We ran rev-vdW-DF2 on the reaction Al(acac)(CH3)2* → Al(acac)(CH3)* + CH3* on Rh(211) (acac: acetylacetonate) (remark: this method puts whole depositions too far uphill) and found that its reaction energy with each species adsorbed separately is -1.26 eV.

When SiH3CH2CHCH2(ads) → CH2CHCH2(ads) + SiH3(ads) on RhSi(011) with Si termination, MnP structure type, axes b < a < c is calculated with RPBE//rev-vdW-DF2 (remark: not checked against measurements), the reaction energy with each species adsorbed separately is -0.80 eV.

When the reaction O-H* + HfCp(OMe)3 → O-Hf(C5H5)(OMe)2* + MeOH (HfCp(OMe)3 = (cyclopentadienyl)trimethoxohafnium) on Cu2O(100) with 5.6 bridging OH/nm² (model of native copper oxide) (A = 1.43 nm² per cell) is calculated with rev-vdW-DF2//r²SCAN+rVV10 (remark: not checked against measurements), the final-state energy with products adsorbed, relative to reactants at infinite separation is -1.26 eV, the net reaction energy with reactants and products at infinite separation is -0.77 eV and the reaction energy for desorption of the gaseous product is 0.49 eV.

When the reaction MoO2Cl2 → MoO2Cl* + Cl* at a full inhibitor layer of trimethoxy(propyl)silane (bound by Si(nPr)(OMe)3 + H* → SiC5H13O2* + CH4O; 2.5 per nm²) on amorphous HfO2 surface bearing 6.7 OH groups per nm² (A = 1.19 nm² per cell) is calculated with rev-vdW-DF2//r²SCAN+rVV10 (remark: not checked against measurements; in the adsorbed product the ligand only bridges to the surface; one patch of a glass that a learned potential made), the final-state energy with products adsorbed, relative to reactants at infinite separation is -0.86 eV.

When SiFN(CH3)2* → SiN(CH3)2* + F* on the Si-terminated Mo3Si(110) surface is calculated with RPBE//rev-vdW-DF2 (remark: not checked against measurements), the reaction energy with each species adsorbed separately is 0.33 eV.

When Mo(NH3)Cl* → Mo(NH3)* + Cl* on the Mo/N-terminated β-Mo2N(001) surface is calculated with optB88-vdW//rev-vdW-DF2 (remark: this method puts whole depositions too far uphill), the reaction energy with each species adsorbed separately is 0.21 eV.

When the etch step *SnF + HCl(g) → *SnF-Cl + H (on 1 F) (HCl splitting its H-Cl bond) on fluorinated rutile SnO2(110), with 4.7 terminal F and 4.7 bridging F per nm² (1.29 nm² cell) is calculated with rev-vdW-DF2//r²SCAN+rVV10 (remark: not checked against measurements; other bonds change too; sensitive to the slab's thickness; the product isn't quite the equation's), the reaction energy from the separated reactants to the product is 0.34 eV.

We ran rev-vdW-DF2//r²SCAN+rVV10 on the reaction HfCl4 → HfCl3* + Cl* at a full inhibitor layer of ethanol (bound by EtOH → C2H5O* + ½ H2; 5.9 per nm²) on clean Mo(110) surface (A = 1.54 nm² per cell) (remark: not checked against measurements; includes a rearrangement of the surface; the inhibitors move aside, over an unknown barrier) and found that its final-state energy with products adsorbed, relative to reactants at infinite separation is -1.17 eV.

We ran r²SCAN+rVV10 on the reaction Si-CH3 + NH3 → Si-NH2 + CH4 of one molecule with one Si-CH3 bond in hydrogenated amorphous silicon-carbon alloy (a-SiC:H) with 42 at.% H (model composition Si40C44H60) (at one 1.86 Å bond picked for a low product, with the attacked Si bonded to 4 C, and the leaving C to 3 H and 1 Si at angles of 107°, 113° and 114° to the bond) (remark: this method missed its lab check on reaction energies; the glass is a bond-switching model) and found that its net reaction energy (zero at infinitely separated molecule and glass, byproduct evolved as free gas, exothermic negative) is -0.84 eV.

When SiBrI(ads) → SiI(ads) + Br(ads) on TiSi(210) (Si termination, b < c < a setting) is calculated with r²SCAN+rVV10//rev-vdW-DF2 (remark: not checked against measurements), the reaction energy with each species adsorbed separately is 0.08 eV.

When the reaction O-H* + Ru(cymene)(chd) → O-Ru(chd)(cymene·H)* (Ru(cymene)(chd) = (1,3-cyclohexadiene)(p-cymene)ruthenium) at a full inhibitor layer of (dimethylamino)trimethylsilane (bound by SiMe3(NMe2) + H* → SiC3H9* + C2H7N; 0.7 per nm²) on SiOCH, modeled as methylated amorphous SiO2 with 2.8 Si-CH3 and 1.4 OH per nm² (A = 1.45 nm² per cell) is calculated with r²SCAN+rVV10 (remark: not checked against measurements; one patch of a glass that a learned potential made; the slab may have a lower form), the final-state energy with products adsorbed, relative to reactants at infinite separation is 0.51 eV.

When RuH(PF2)2(PF3)* → RuH(PF2)2* + PF3* on Ru(0001) is calculated with r²SCAN+rVV10//rev-vdW-DF2 (remark: this method puts whole depositions too far uphill), the reaction energy with each species adsorbed separately is 0.02 eV.

We ran RPBE//rev-vdW-DF2 on the elementary step Al(CH2CHCH2)I* → Al(CH2CHCH2)* + I* at the Al/Ir-terminated (110) surface of IrAl (remark: this method puts whole depositions too far uphill) and found that its reaction energy with each species adsorbed separately is 0.19 eV.

We ran ωB97M-V//r²SCAN+rVV10 on the reaction NH2* + ethanedithiol → C2H5S2* + NH3 (ethanedithiol = 1,2-ethanedithiol) on amorphous Si3N4, surface groups: 4.3 NH2/nm² + 4.3 NH/nm² (A = 1.16 nm² per cell) (remark: not checked against measurements; its edge-sharing tetrahedra may be unusually reactive; one patch of a glass that a learned potential made; the gaseous product is hardly bound there; the slab has a lower form) and found that its final-state energy with products adsorbed, relative to reactants at infinite separation is 0.12 eV.

When bond scission in CH3CH* yielding CH2CH* + H* on hexagonal MoSi2(10-11) terminated by Si atoms is calculated with r²SCAN+rVV10//rev-vdW-DF2 (remark: not checked against measurements), the reaction energy with each species adsorbed separately is 0.03 eV.

When the reaction Sn (adatom) + Ge (top layer) → Sn (top layer) + Ge (adatom) (an adatom's exchange into the top layer) on 2×1-reconstructed clean Ge(001) (A = 2.56 nm² per surface cell) is calculated with rev-vdW-DF2//r²SCAN+rVV10 (remark: not checked against measurements), the energy of reaction is 0.26 eV and the E_rxn to the product, at the best site located is 0.12 eV.

When HN(CH3)2* → CH3NHCH2* + H* on Ir(111) is calculated with rev-vdW-DF2 (remark: not checked against measurements), the reaction energy with each species adsorbed separately is -0.26 eV.

When the surface reaction SiCl4* → SiCl3* + Cl* on the Si-terminated IrSi(011) surface (axes b < a < c) is calculated with RPBE//rev-vdW-DF2 (remark: not checked against measurements), the reaction energy with each species adsorbed separately is -1.31 eV.

We ran ωB97M-V//r²SCAN+rVV10 on the reaction O-H* + O-MoO2Cl* → (O)2MoO2* + HCl (later ligand exchange; following O-H* + MoO2Cl2 → O-MoO2Cl* + HCl; the grafted Mo is bonded to one O and one OH of the surface) on amorphous InGaZnO4 with 6.9 OH groups per square nanometer (A = 1.16 nm² per surface cell) (remark: not checked against measurements; one patch of a glass that a learned potential made) and found that its reaction energy to the separated products is 0.99 eV, its ΔE_r to the adsorbed product state, prior to desorption is 0.57 eV and its energy cost of desorbing the gaseous product from the surface is 0.41 eV.

When the reaction SnH4(g) → SnH3* + H* (dissociative adsorption) at two neighbouring top atoms (bare Si and bare Si) on H-covered Si(111) surface, apart from the reacting sites (A = 1.15 nm² per surface cell) is calculated with r²SCAN+rVV10 (remark: not checked against measurements), the reaction energy relative to the separated reactants is -2.81 eV.

We ran rev-vdW-DF2 on r²SCAN+rVV10 geometries on the reaction Mg-O + H2O → Mg-OH + H-O of one molecule with one Mg-O bond in MgSiO3 in non-crystalline form (at one typical 2.35 Å bond of the attacked MgO6 unit, leaving-group O attached to 1 Si and 3 Mg, its other bonds at 79°, 113° and 126° to this one) (remark: the same calculation in r2SCAN+rVV10 missed its lab check on reaction energies; a learned potential made the glass; other bonds change too; the search is unsure in glasses with a metal; the molecule falls apart with no barrier) and found that its reaction energy relative to the gas-phase molecule and the pristine glass (negative = exothermic) is 0.61 eV.

We ran RPBE//r²SCAN+rVV10 on the reaction O-H* + ZrCl4 → O-ZrCl3* + HCl (first ligand exchange) on hydroxyl-terminated α-Al2O3(0001), 15.3 bridging OH per nm² (A = 1.37 nm² per surface cell) (remark: not checked against measurements; other bonds change too) and found that its net reaction energy including product desorption, from separated reactants to separated products is -0.41 eV, its energy of the adsorbed products relative to the separated reactants, before desorption is -0.54 eV and its energy cost of desorbing the gaseous product from the surface is 0.13 eV.

We ran rev-vdW-DF2//r²SCAN+rVV10 on the reaction SiCl3* + H* → SiCl2* + HCl(g) (elimination from an adsorbed fragment; the group's Cl leaves with the other site's H, and its Si atom bonds to that site) at neighbouring atoms of two dimers in one row (Ge-SiCl3 and Ge-H) on otherwise H-passivated Si(001)-2×1 surface (A = 2.36 nm² per surface cell) (remark: not checked against measurements) and found that its reaction energy to the separated products is 1.69 eV, its ΔE_r to the adsorbed product state, prior to desorption is 1.50 eV and its energy cost of desorbing the gaseous product from the surface is 0.19 eV.

We ran r²SCAN+rVV10//rev-vdW-DF2 on AlH(CH3)2I(ads) + TiI3(ads) → Ti(CH3)I3(ads) + AlH(CH3)I(ads) on Al-terminated γ-TiAl(110) (remark: this method puts whole depositions too far uphill; an adsorbate has partly split; the slab's lower magnetic state isn't used) and found that its reaction energy with each species adsorbed separately is -0.24 eV.